Formula, Symmetry, Method, Re(ε) at 633 nm, Imaginary permittivity ε″ at 633 nm
BaZn2SnGe, I4mm, DFT-r2SCAN, 3.8, 24
Ca2IrGe3, Fmmm, DFT-r2SCAN, -1.7, 11
Sc3HfZr, C2/m, DFT-r2SCAN, -0.89, 21
Sc2Ru12Si7, P-6, DFT-r2SCAN, 1.4, 24
La4ZnAl2, R-3m, DFT-r2SCAN, -3.0, 19
Ba2PdZn5, Cmcm, DFT-r2SCAN, -10, 17
BaPd2Sb2, I4/mmm, r²SCAN+rVV10, 0.48, 10
InBi, P4/nmm, r²SCAN+rVV10, -24, 48
MgAl11, P6/mmm, DFT-r2SCAN, -56, 19
CoNi4Al5, P4/mmm, DFT-r2SCAN, -0.56, 7.5
HfAu, P4/nmm, DFT-r2SCAN, 8.4, 18
TaNbPt, Fmm2, DFT-r2SCAN, -0.04, 34
LaIr5P2, Immm, DFT-r2SCAN, 7.6, 29
HfPd12Al3, P4/mmm, DFT-r2SCAN, 5.3, 36
Y2AuTe, Cmcm, r²SCAN+rVV10, -0.36, 9.6
TiCo4Rh, F-43m, DFT-r2SCAN, -6.0, 27